Calculated properties

Formula & Method & Remark & Singlet–triplet gap (ES − ET) [kJ/mol] \\
\hline
gaseous Pt(CH3O)3F3 & PBE0-D3(BJ)//ωB97X-D3(BJ) & the singlet is spin-contaminated, so the true gap may be twice this; strong spin-orbit coupling is left out & 7.6 \\
gaseous Ni(EtCp)(CH3) & PW6B95-D3(BJ)//ωB97X-D3(BJ) & the singlet is spin-contaminated, so the true gap may be twice this & 35.8 \\